Computed values

IrSi (Pnma), P trapped at a vacancy of Si; r2SCAN meta-GGA (remark: not checked against measurements; the lowest interstitial has a host atom off its site, which may take a high barrier to reach; in the undisturbed crystal it would dissolve less, bind to vacancies more strongly and perhaps move faster); log10 of the vacancies per host atom needed to trap half of the P (100 °C) -70.0; log10 of the vacancies per host atom needed to trap half of the P (400 °C) -38.7; log10 of the vacancies per host atom needed to trap half of the P (800 °C) -24.2
tungsten disilicide (I4/mmm), V_Si–P complex; r2SCAN+rVV10 on rescaled r2SCAN geometries (remark: not checked against measurements); log10 of the vacancies per host atom needed to trap half of the P (100 °C) -111.6; log10 of the vacancies per host atom needed to trap half of the P (400 °C) -61.8; log10 of the vacancies per host atom needed to trap half of the P (800 °C) -38.7
zirconium nitride (Fm-3m), V_N–P complex; PBEsol on rescaled r2SCAN geometries (remark: not checked against measurements); log10 of the vacancies per host atom needed to trap half of the P (100 °C) -77.1; log10 of the vacancies per host atom needed to trap half of the P (400 °C) -42.5; log10 of the vacancies per host atom needed to trap half of the P (800 °C) -26.4
MoSi2 (I4/mmm), P trapped at a vacancy of Si; PBEsol on rescaled r2SCAN geometries (remark: not checked against measurements); log10 of the vacancies per host atom needed to trap half of the P (100 °C) -105.3; log10 of the vacancies per host atom needed to trap half of the P (400 °C) -58.4; log10 of the vacancies per host atom needed to trap half of the P (800 °C) -36.6